DFT results

Zn(OH)2 [P212121] / r²SCAN / electron mass parallel to the b-axis: 0.43 m₀ / conduction-band effective mass along a: 0.44 m₀ / electron effective mass along [001]: 0.45 m₀
Ag1 Cl8 Hg2 Tl1 [P-1, No. 2] / r2SCAN+rVV10 / electron effective mass along an axis tilted 24 degrees from [111]: 0.73 m₀ / effective mass of electrons at an angle of 15° to the crystallographic c axis: 0.84 m₀ / electron effective mass along an axis tilted 6 degrees from [1−10]: 1.3 m₀
chromium(III) arsenate (CrAsO4) [Imma, No. 74] / r2SCAN+U / electron mass parallel to the b-axis: 0.56 m₀ / conduction-band effective mass along a: 18 m₀ / electron effective mass along [001]: 19 m₀
Ba1 H1 Li2 P1 [Cmcm, No. 63] / r²SCAN / conduction-band effective mass along a: 0.31 m₀ / electron mass parallel to the b-axis: 0.60 m₀ / electron effective mass along [001]: 0.73 m₀
Ba4 O12 Ru3 Zr1 [R-3m, No. 166] / r²SCAN / me* in the ab plane: 3.2 m₀ / electron effective mass along [001]: 16 m₀
BaMgGe [P63/mmc] / r²SCAN / me* in the ab plane: 0.18 m₀ / electron effective mass along [001]: 0.92 m₀
Cl6 Sn1 V2 [C2/m, No. 12] / r2SCAN+U+rVV10 / electron mass parallel to the b-axis: 0.98 m₀ / conduction-band effective mass along a: 3.9 m₀
AgGaGeSe4 [I-4] / r2SCAN+rVV10 / me* in the ab plane: 0.20 m₀ / electron effective mass along [001]: 0.37 m₀
Cu1 F11 Hf2 [C2/c, No. 15] / r²SCAN / conduction-band effective mass along a: 2.4 m₀ / electron mass parallel to the b-axis: 6.5 m₀ / conduction-band effective mass normal to the (001) plane: 39 m₀
MnAsO4·H2O [C2/c] / r2SCAN+U / me* at 12° from a: 3.4 m₀ / electron mass parallel to the b-axis: 8.2 m₀ / effective mass of electrons at an angle of 12° to the normal of the ab plane: 16 m₀
C14H6Dy2K2O18 [P-1, No. 2] / r2SCAN+rVV10 / conduction-band effective mass along a: 1.5 m₀
Cd2 Mn1 Te3 [P3m1, No. 156] / r2SCAN+rVV10 / me* in the ab plane: 0.15 m₀ / electron effective mass along [001]: 0.23 m₀
O1 Pa1 S2 Tl1 [P4/mmm, No. 123] / r²SCAN / me* in the ab plane: 1.4 m₀ / electron effective mass along [001]: 5.7 m₀
Cl1 Fr2 H1 [R-3m, No. 166] / r2SCAN+rVV10 / me* in the ab plane: 0.43 m₀ / electron effective mass along [001]: 0.59 m₀
Br3 Cl6 Cs3 Sb2 [P-3m1, No. 164] / r2SCAN+rVV10 / me* in the ab plane: 1.0 m₀ / electron effective mass along [001]: 0.60 m₀
C6H14MgN8O14 [P-1] / r2SCAN+rVV10 / me* at 10° from a: 2.9 m₀ / effective electron mass at 14° to the b* axis: 6.7 m₀ / effective mass of electrons at an angle of 21° to the crystallographic c axis: 13 m₀